Simulation summary

DD-RSH-CAM run on ordered Ga0.5Al0.5Sb (P-4m2, no. 115), Sn dopant on a Sb site, ordered phase of the alloy (remark: spin-orbit coupling matters here, and is left out; may be too deep; this method missed its lab check) finished: transition level above valence band (0/-1) = 0.17 eV, transition level below conduction band (0/-1) = 0.99 eV
DFT (r2SCAN) run on disilicon dinitride oxide, struck Si lattice atom, sinoite structure, axes c < b < a, bonded to 3 N and 1 O, 200-atom cell at 0 K, recoil about 3° off [010] and 31° from pointing at a bonded neighbour, passing 0.9 Å from the N atom 1.5 Å ahead, single trajectory at 51.4 eV (remark: not checked against measurements) finished: potential energy over the perfect crystal's (at the trajectory's highest frame) = 39.16 eV
r²SCAN with a full core hole run on amorphous In-Ga oxide (In:Ga = 1:5), O atom (neighbours Ga at 1.82 Å (which has 4 O), Ga at 1.90 Å (4 O), In at 2.14 Å (5 O)), defect-free, quenched sample 8, 1 eV broadening, energy scale calibrated to ZnO's measured peak (remark: not checked against measurements; a learned potential made the glass) finished: peak cross-section of the O K-edge absorption (1st of 4 peaks) = 0.94 Mb, peak cross-section of the O K-edge absorption (2nd of 4 peaks) = 1.25 Mb, peak cross-section of the O K-edge absorption (3rd of 4 peaks) = 0.57 Mb, peak cross-section of the O K-edge absorption (4th of 4 peaks) = 0.37 Mb
DD-PBE0 run on interstitial molecular N2 in amorphous In-Ga-Zn-O with In:Ga:Zn of 1:4:1 (remark: a learned potential made the glass; not checked against measurements; a lower hop is often missed; one hop doesn't show how mobile it is; the sites that gave a value needn't be typical) finished: standard deviation over sites beside voids of the lowest single-hop barrier (charge 0, N2 moves to another place) = 0.80 eV
DFT (PBEsol) run on amorphous InGaZnO4 surface model (OH coverage = 6.9 nm⁻²), band of the Al-Cl stretch of Cl bonded to Al (one mode per cell) at the reacting site before the step O-AlCl2* + H2O → O-AlCl(OH)* + HCl (earlier: AlCl3 monomer binds at O-H and loses Cl as HCl), lateral cell size 1.2 nm² (remark: not checked against measurements; one small patch, and a learned potential made the glass; rough, from few k-points) finished: infrared intensity (per cell, summed over both in-plane directions) = 11 km/mol
ωB97M-V/C-PCM//B3LYP-D4 with no outer waters and a literature proton hydration energy run on the aqueous half-reaction [Cu(NH3)(H2O)5]³⁺ + e⁻ ⇌ [Cu(NH3)(H2O)4]²⁺ + H2O (remark: the same calculation in ωB97M-V/SMD missed its lab check) finished: standard reduction potential vs SHE = 4.02 V
DFT (r2SCAN) run on c-boron nitride, N self-interstitial, spin magnetic moments of 2 and 1 μB in charge states +1 and 0, respectively (remark: the carrier changes its orbital on the way; such barriers missed their lab check, and real ones can be far lower) finished: classical capture barrier from the configuration-coordinate curves (hole capture at charge 0) = 0.23 eV, Marcus capture barrier (hole capture at charge 0) = 0.18 eV
ωB97X-D3(BJ) run on gaseous WO2(OtBu)2⁺, doublet, cation of: bis(tert-butoxo)dioxotungsten finished: shortest W-O distance (center to ligand) = 1.683 Å, longest W-O distance (center to ligand) = 1.874 Å, smallest O-W-O angle = 102 degrees, largest O-W-O angle = 111 degrees
DFT-LDA run on antipolar orthorhombic (Pbca) Hf0.5Zr0.5O2 with Tm on 6.25% of the cation sites and compensating vacancies on 1.56% of the O sites, stress-free, one quasi-random Hf15Zr15Tm2O63 cell (remark: not checked against measurements) finished: shortest edge of the pseudocubic cell = 4.981 Å, middle edge of the pseudocubic cell = 5.041 Å, longest edge of the pseudocubic cell = 5.202 Å
r²SCAN molecular dynamics run on bare monoclinic HfO2(-111), one impact of a neutral 25 eV Kr atom, incident along the normal, on a line that passes 0.80 Å from O 1.2 Å below the top and 1.59 Å from Hf 1.2 Å below the top, slab at 0 K, depths below the host's highest atom, negative above it (remark: one trajectory, not a mean) finished: depth of the projectile (at 48.9 fs) = 0.17 Å, depth of the projectile (at 69.3 fs) = 0.59 Å, depth of the projectile (at 138.4 fs) = -0.04 Å, depth of the projectile (at 186.4 fs) = -1.12 Å, depth of the projectile (at 234.4 fs) = -2.34 Å, depth of the projectile (at 280.3 fs) = -3.53 Å
transition-state theory on ωB97M-V//r²SCAN+rVV10 run on otherwise bare GaN(10-10), reaction H2(g) + C2H5* → H* + C2H6(g) (exchange with a surface group; the molecule's H atom bonds to the surface group's C atom, and the rest of the molecule stays on the surface) at a surface Ga atom, co-adsorbed H on an adjacent N, slab supercell with 1.32 nm² surface area per side (remark: not checked against measurements) finished: log10 of the rate of crossing the barrier in s⁻¹ (from the gas at 1 Torr, per free site, 700 °C) = -3.3, log10 of the rate of crossing the barrier in s⁻¹ (from the gas at 1 Torr, per free site, 900 °C) = -2.1, log10 of the rate of crossing the barrier in s⁻¹ (from the gas at 1 Torr, per free site, 1100 °C) = -1.3
hybrid DFT (HSE06) run on bixbyite indium sesquioxide, Mg dopant on an In site complexed with a Mo dopant on an In site, ground-state configuration in each charge state (remark: not checked against measurements) finished: transition level above valence band (+2/+1) = 1.95 eV, pressure coefficient of the transition level's height above the valence band (+2/+1) = -13 meV/GPa, pressure coefficient of the transition level's depth below the conduction band (+2/+1) = 51 meV/GPa
HSE06 on r²SCAN geometries run on a-InGaZnO (In:Ga:Zn = 2:3:1), O atom (bonded to 1 In and 2 Ga; 3.55 Å from the defect) at interstitial H (charge -1; as H on metal; nearest metals Ga at 1.7 Å, In at 2.2 Å, Ga at 2.8 Å, Zn at 2.9 Å and In at 3.0 Å) (remark: such values missed their lab check; a learned potential made the glass; usually not the lowest form at this charge; includes a lasting rearrangement of the glass) finished: quadrupole coupling C_Q of ¹⁷O = 3.70 MHz
ωB97X-D3(BJ) run on transition state of the gas-phase silylation NiCp(NO) + SiH4 → Ni(SiH3)(NO) + CpH, reaction path with 2S+1 = 1 (remark: spin-contaminated) finished: magnitude of the imaginary frequency = 956 cm-1, Ni-H distance (additional bond between the two reactants) = 1.52 Å, Ni-H Mayer bond order (additional bond between the two reactants) = 0.50, total Hirshfeld charge on the first reactant's atoms = 0.11 e, magnitude of the net spin population on the first reactant's atoms = 0.02
r²SCAN+rVV10 run on Ir_4 cluster on α-cristobalite SiO2(101) functionalized with Cl at 4.9 per nm², lowest-energy structure found, unreacted with the surface (remark: this method missed its lab check; includes a change of depth between the clusters; a much lower form may have been missed; rests on an intact structure that is metastable against reacting with the surface; the flat form may be barely stable, or a saddle; the heaped form may be barely stable, or a saddle) finished: energy to split into adsorbed clusters of 2 and 2 atoms = 4.00 eV
detailed balance with unit sticking on r²SCAN+rVV10//rev-vdW-DF2 run on SiH(CH3)3_ads on platinum (111) (remark: the same calculation in rev-vdW-DF2 missed its lab check on binding energies) finished: log10 of the desorption rate constant in s⁻¹ (200 °C) = 8.4, log10 of the desorption rate constant in s⁻¹ (300 °C) = 9.6, log10 of the desorption rate constant in s⁻¹ (400 °C) = 10.4